Simulation summary

r²SCAN+rVV10 predicts that one HCl molecule in Si36O75H6 model of amorphous SiO2 with a 1:6 OH-to-Si ratio (saddle point at a single cell's diffusion bottleneck, in an Si10O10 ring, centered 2.24 Å from the closest atom of the guest-free glass, closest contact d(H–O) = 2.12 Å) (remark: the glass is a bond-switching model) has a Bader charge of the molecule of 0.01 e, a bond length in the molecule of 1.292 Å, a largest displacement of an atom of the glass of 0.74 Å and a strain energy of the glass of 0.44 eV.
r²SCAN+rVV10 predicts that one H2O molecule in hydrogenated amorphous silicon carbonitride (SiCN:H) with 39% H (modelled as Si36N22C28H54) (at one cell's lowest site, centred 1.84 Å from the nearest atom of the undisturbed glass, closest contact O to H 1.83 Å, at rest) (remark: the glass is a bond-switching model; for the intact gas, which may also react with the glass) has a Bader charge of the molecule of -0.03 e, a longest bond length in the molecule of 0.984 Å, a largest displacement of an atom of the glass of 0.17 Å and a strain energy of the glass of 0.06 eV.
r²SCAN+rVV10 predicts that one NH3 molecule in amorphous SiO2 (low density) (saddle point at a single cell's diffusion bottleneck, in an Si9O9 ring, centered 2.8 Å from the closest atom of the guest-free glass, closest contact d(H–O) = 2.33 Å) (remark: the glass is a bond-switching model; one of the path's saddles is unconfirmed, so the barrier may be too low; a lower path may be missing; the top is approximate, as no saddle converged) has a Bader charge of the molecule of 0.00 e, a longest bond length in the molecule of 1.019 Å, a largest displacement of an atom of the glass of 0.14 Å and a strain energy of the glass of 0.04 eV.
r²SCAN+rVV10 gives one H2O molecule in amorphous SiBCN (hydrogen content 8 at.%, cell composition Si28B24N54C8H10) (at the TS, bottleneck of one cell, d(center–nearest atom) = 1.7 Å in the unperturbed host, guest–host d_min = 1.63 Å for O···B) (remark: the glass is a bond-switching model; for the intact gas, which may also react with the glass; the gas only turns or shifts at the saddle) a Bader charge of the molecule of -0.02 e, a longest bond length in the molecule of 0.979 Å, a largest displacement of an atom of the glass of 0.86 Å and a strain energy of the glass of 1.01 eV.
r²SCAN+rVV10 predicts that one CO molecule in Si42C10O64 model of amorphous silicon oxycarbide containing 9 at.% carbon and no hydrogen (site of lowest insertion energy in one supercell, nearest atom of the unperturbed glass 3.41 Å from its center, tightest contact O–O 3.17 Å, thermal motion neglected) (remark: the glass is a bond-switching model; for the intact gas, which may also react with the glass) has a Bader charge of the molecule of 0.00 e, a bond length in the molecule of 1.135 Å, a largest displacement of an atom of the glass of 0.03 Å and a strain energy of the glass of 0.00 eV.
r²SCAN+rVV10 gives one CO molecule in amorphous Si4O5N2 (at one cell's bottleneck, in a ring of 7 Si, 1 N and 6 O atoms, centred 2 Å from the nearest atom of the undisturbed glass, closest contact C to N 2.20 Å, at the transition state) (remark: a learned potential made the glass; for the intact gas, which may also react with the glass) a Bader charge of the molecule of -0.13 e, a bond length in the molecule of 1.148 Å, a largest displacement of an atom of the glass of 0.48 Å and a strain energy of the glass of 0.79 eV.
r²SCAN+rVV10 gives one HCl molecule in fluorinated silicate glass (SiOF) containing 7 at.% F (Si36F8O68 cell) (static geometry at the minimum-energy site of one simulation cell, centre 2.9 Å from the closest atom of the guest-free glass, closest contact H···F = 2.32 Å) (remark: the glass is a bond-switching model) a Bader charge of the molecule of 0.02 e, a bond length in the molecule of 1.284 Å, a largest displacement of an atom of the glass of 0.16 Å and a strain energy of the glass of 0.03 eV.
r²SCAN+rVV10 predicts that one triplet O2 molecule in organosilicate glass (SiCOH) with CH2 as a quarter of its bridges (modelled as Si32C16O48H32) (at one cell's lowest site, centred 2.69 Å from the nearest atom of the undisturbed glass, closest contact O to H 2.76 Å, at rest) (remark: the glass is a bond-switching model; the search can miss sites where the gas takes an electron or reacts) has a Bader charge of the molecule of -0.02 e, a share of the free molecule's spin that stays on it of 0.99, a bond length in the molecule of 1.224 Å, a largest displacement of an atom of the glass of 0.06 Å and a strain energy of the glass of 0.00 eV.